vdW-DF2 run on AsH3 adsorbed on bare Rh(111), coverage 1.01 per nm², intact (remark: at best metastable, as a reacted form is lower in r2SCAN+rVV10) finished: shortest As(adsorbate)-Rh(surface) bond length = 2.46 Å